Simulation summary

Task: estimate the HSE06 on r2SCAN geometries result for an O atom (bonded to 3 Ga at 1.84 to 1.90 Å) in amorphous Ga-Zn oxide (Ga:Zn = 2:1) (defect-free, quenched sample 7) (remark: such values missed their lab check; a learned potential made the glass).
Answer: ¹⁷O QCC (C_Q) 5.30 MHz

Task: estimate the HSE06 on r2SCAN geometries result for an O atom (bonded to 2 In and 1 Ga; 3.28 Å from the defect) at interstitial H (charge -1; as a hydroxyl; nearest metals Ga at 2.5 Å, In at 2.7 Å, In at 2.9 Å, In at 2.9 Å and In at 3.0 Å) in amorphous In-Ga-Zn oxide (In:Ga:Zn = 3:2:1) (remark: such values missed their lab check; a learned potential made the glass; it may ionize in a larger cell; metals trap two of the electrons, and in HSE06 such forms are almost never as stable as charge +1; includes a lasting rearrangement of the glass).
Answer: ¹⁷O QCC (C_Q) 4.56 MHz

Task: estimate the r2SCAN result for an O atom (bonded to 1 Ga and 2 Zn at 1.82 to 1.89 Å) (the higher in coupling of 2 such) in amorphous mixed oxide of indium, gallium and zinc in the atomic proportions 1:1:2 (no defects, quench #7) (remark: such values missed their lab check; a learned potential made the glass).
Answer: ¹⁷O QCC (C_Q) 5.65 MHz and EFG tensor asymmetry 0.67

Q: What does r2SCAN give for an O atom (bonded to 4 Zn; 3.17 Å from the defect) at an O vacancy (charge 0; the missing O was bonded to 1 Ga and 3 Zn; nearest metals Zn at 1.4 Å, Zn at 1.8 Å, Zn at 1.9 Å, Ga at 3.0 Å and Zn at 3.4 Å) in a-Ga-Zn-O (cation ratio Ga:Zn = 1:5) (remark: such values missed their lab check; a learned potential made the glass; includes a lasting rearrangement of the glass)?
A: The ¹⁷O QCC (C_Q) is -1.60 MHz and the EFG tensor asymmetry is 0.28.

Q: What does LAK on r2SCAN geometries give for an O atom (bonded to 3 In and 1 Zn; to 3 In without the defect; 3.61 Å from the defect) at interstitial H (charge -1; as a hydroxyl; nearest metals Zn at 2.6 Å, Zn at 2.6 Å, In at 2.7 Å, In at 2.7 Å and Zn at 3.0 Å) in amorphous In-Zn oxide (In:Zn = 1:1) (remark: such values missed their lab check; a learned potential made the glass; it may ionize in a larger cell; metals trap two of the electrons, and in HSE06 such forms are almost never as stable as charge +1; includes a lasting rearrangement of the glass)?
A: The ¹⁷O QCC (C_Q) is 4.94 MHz.

Task: estimate the LAK on r2SCAN geometries result for an O atom (bonded to 3 In and 1 Zn; 3.15 Å from the defect) at an O vacancy holding two H (charge 0; as two H on metals; the missing O was bonded to 3 In; nearest metals In at 2.0 Å, In at 2.3 Å, In at 2.5 Å, Zn at 2.9 Å and In at 3.4 Å) in amorphous In-Zn oxide (In:Zn = 5:1) (remark: such values missed their lab check; a learned potential made the glass; the sign means little, as η is near 1).
Answer: ¹⁷O QCC (C_Q) -2.78 MHz

Task: estimate the HSE06 on r2SCAN geometries result for an O atom (bonded to 1 In and 2 Ga at 1.82 to 2.14 Å) in a-In-Ga-O (cation ratio In:Ga = 1:2) (no defects, quench #6) (remark: such values missed their lab check; a learned potential made the glass).
Answer: ¹⁷O QCC (C_Q) 4.52 MHz

Q: What does r2SCAN give for an O atom (bonded to 2 In and 2 Ga; 3.28 Å from the defect) at an O vacancy (charge +2; the missing O was bonded to 3 Ga; nearest metals Ga at 1.9 Å, Ga at 1.9 Å, Ga at 2.0 Å, Ga at 3.5 Å and Ga at 3.6 Å) in a-In-Ga-O (cation ratio In:Ga = 1:5) (remark: such values missed their lab check; a learned potential made the glass)?
A: The ¹⁷O QCC (C_Q) is 1.19 MHz and the EFG tensor asymmetry is 0.73.

Q: What does HSE06 on r2SCAN geometries give for an O atom (bonded to 3 In and 1 Zn at 1.98 to 2.28 Å) in amorphous mixed oxide of indium, gallium and zinc in the atomic proportions 5:1:3 (no defects, quench #5) (remark: such values missed their lab check; a learned potential made the glass)?
A: The ¹⁷O QCC (C_Q) is -1.23 MHz.

Task: estimate the LAK on r2SCAN geometries result for an O atom (bonded to 1 In, 2 Ga and 1 Zn; 3.68 Å from the defect) at interstitial H (charge -1; as H on metal; nearest metals Ga at 1.5 Å, Ga at 2.6 Å, Ga at 2.8 Å, Ga at 3.4 Å and Zn at 3.4 Å) in amorphous mixed oxide of indium, gallium and zinc in the atomic proportions 1:2:1 (remark: such values missed their lab check; a learned potential made the glass; usually not the lowest form at this charge; includes a lasting rearrangement of the glass).
Answer: ¹⁷O QCC (C_Q) 1.86 MHz

Q: What does LAK on r2SCAN geometries give for an O atom (bonded to 3 Ga; 2.96 Å from the defect) at an O vacancy (charge +2; the missing O was bonded to 2 Ga and 2 Zn; nearest metals Ga at 2.0 Å, Zn at 2.4 Å, Ga at 2.8 Å, Zn at 2.9 Å and Zn at 3.3 Å) in amorphous mixed oxide of indium, gallium and zinc in the atomic proportions 1:4:1 (remark: such values missed their lab check; a learned potential made the glass)?
A: The ¹⁷O QCC (C_Q) is 4.82 MHz.

Task: estimate the HSE06 on r2SCAN geometries result for an O atom (bonded to 2 Ga and 1 Zn; 2.62 Å from the defect) at interstitial H (charge +1; as a hydroxyl; nearest metals Ga at 2.3 Å, Ga at 2.4 Å, Ga at 2.6 Å, Zn at 2.6 Å and Ga at 3.1 Å) in amorphous Ga-Zn oxide (Ga:Zn = 5:1) (remark: such values missed their lab check; a learned potential made the glass).
Answer: ¹⁷O QCC (C_Q) 5.09 MHz

Task: estimate the r2SCAN result for an O atom (bonded to 3 Ga; 2.53 Å from the defect) at interstitial H (charge -1; as H on metal; nearest metals Zn at 1.7 Å, Ga at 1.8 Å, Zn at 3.1 Å, Zn at 3.2 Å and Ga at 3.2 Å) in a-Ga-Zn-O (cation ratio Ga:Zn = 1:1) (remark: such values missed their lab check; a learned potential made the glass; usually not the lowest form at this charge).
Answer: ¹⁷O QCC (C_Q) 5.98 MHz and EFG tensor asymmetry 0.51

Q: What does r2SCAN give for an O atom (bonded to 3 Ga; 3.06 Å from the defect) at interstitial H (charge -1; as a hydroxyl; nearest metals Ga at 2.4 Å, Ga at 2.4 Å, Ga at 2.6 Å, Ga at 2.6 Å and Ga at 2.6 Å) in amorphous Ga2O3 (remark: such values missed their lab check; a learned potential made the glass; metals trap two of the electrons; includes a lasting rearrangement of the glass)?
A: The ¹⁷O QCC (C_Q) is 6.04 MHz and the EFG tensor asymmetry is 0.41.

Q: What does HSE06 on r2SCAN geometries give for an O atom (bonded to 1 In and 2 Ga; 2.71 Å from the defect) at interstitial H (charge +1; as a hydroxyl; nearest metals Ga at 2.4 Å, Ga at 2.5 Å, Ga at 2.9 Å, Ga at 2.9 Å and In at 3.4 Å) in amorphous In-Ga-Zn oxide (In:Ga:Zn = 2:3:1) (remark: such values missed their lab check; a learned potential made the glass)?
A: The ¹⁷O QCC (C_Q) is 4.96 MHz.

Q: What does HSE06 on r2SCAN geometries give for an O atom (bonded to 3 Ga; 2.64 Å from the defect) at interstitial H (charge +1; as a hydroxyl; nearest metals Zn at 2.3 Å, Ga at 2.3 Å, Zn at 2.8 Å, Ga at 2.9 Å and Ga at 3.0 Å) in amorphous mixed oxide of indium, gallium and zinc in the atomic proportions 1:3:2 (remark: such values missed their lab check; a learned potential made the glass; includes a lasting rearrangement of the glass)?
A: The ¹⁷O QCC (C_Q) is 3.82 MHz.